Simulation summary

1. rocksalt lead telluride, interstitial H: HSE06 hybrid DFT transition level above valence band (+1/-1) 0.80 eV, transition level below conduction band (+1/-1) 0.35 eV